Q: What does r²SCAN+rVV10 give for As1 O2 Tl1 [Cc, #9]?
A: The atomic volume is 18 A^3/atom.

Q: What does DFT (r2SCAN) give for Ca1 Pt2 Sc1 Zn2 [P-3m1, #164]?
A: The spectral width of the hyperbolic regime is 0.11 eV and the average interband ε₂ between 800 and 2500 nm is 20.

Q: What does DFT (r2SCAN) give for Al1 Cu1 Ga4 [I4/mcm, #140]?
A: The σ_abs/V for a small spherical nanoparticle in water at λ = 400–700 nm is 4.7 μm²/μm³ and the σ_abs/V for a small spherical nanoparticle in water at λ = 700–1350 nm is 1.7 μm²/μm³.

Task: estimate the DFT (r2SCAN) result for CaLa2Sc [P4/mmm].
Answer: absorptive part of the interband relative permittivity at 3 eV 8.3 and absorptive part of the interband relative permittivity at 5 eV 3.1

Q: What does DFT (r2SCAN) give for In4 Ti1 Zr5 [P4/mmm, #123]?
A: The σ_abs/V for a small spherical nanoparticle in water at λ = 400–700 nm is 14 μm²/μm³ and the σ_abs/V for a small spherical nanoparticle in water at λ = 700–1350 nm is 6.0 μm²/μm³.

Task: estimate the DFT (r2SCAN) result for Ca1 Pd7 Pt2 Sr2 [R-3m, #166].
Answer: strontium electric field gradient (Vzz) 0.87 ×10²¹ V/m², asymmetry parameter η of the Sr EFG tensor 0.00, abs(CQ) for Sr 6.41 MHz, highest Sr NQR frequency 1.07 MHz, calcium electric field gradient (Vzz) 3.99 ×10²¹ V/m² and asymmetry parameter η of the Ca EFG tensor 0.00

Task: estimate the r²SCAN+SOC result for Cu2 F8 Pd1 [C2/m, #12].
Answer: Cu orbital moment for magnetization along [−0.42 0 1] 0.026 μ_B and Cu orbital moment for magnetization along [0.77 0 1] 0.045 μ_B

Q: What does hybrid DFT (HSE06) give for CsPO2F2 (cesium difluorophosphate) [Pnma, #62]?
A: The calculated direct gap Eg^dir is 7.28 eV and the calculated SOC-corrected band gap is 7.25 eV.

Q: What does r²SCAN+rVV10 give for HgZnTe2 [Pmn21]?
A: The ΔE(VB1–VB2) is 0.01 eV.

Task: estimate the r²SCAN+U shifted to the HSE06 gap result for Ag1 Ca1 Cl6 Cr1 [P-31c, #163].
Answer: refractive index extrapolated to infinite wavelength 1.90, optical dielectric constant 3.61, refractive index n (λ = 589 nm) 1.97, birefringence Δn at long wavelengths 0.009, double refraction for 589 nm light 0.005 and constringence 16

Task: estimate the DFT (r2SCAN) result for PdPtAu2Sn6 [P21/c].
Answer: PDOS(EF) of palladium 4d orbitals per eV per atom of Pd 0.14, PDOS(EF) of platinum 5d orbitals per eV per atom of Pt 0.15, PDOS(EF) of gold 5d orbitals per eV per atom of Au 0.081, PDOS(EF) of tin 5s orbitals per eV per atom of Sn 0.063 and PDOS(EF) of tin 5p orbitals per eV per atom of Sn 0.35

Task: estimate the r²SCAN+rVV10 result for Bi5 Ca1 Y4 [Immm, #71] (remark: metallic, and in good metals electrons carry most of the heat).
Answer: Pugh's ratio B/G 1.94, speed of longitudinal sound waves 3.48 km s⁻¹, shear sound velocity 1.92 km s⁻¹, mean sound velocity vm 2.14 km s⁻¹, Debye temperature θD 202 K and minimum lattice thermal conductivity κ_min 0.41 W/(m·K)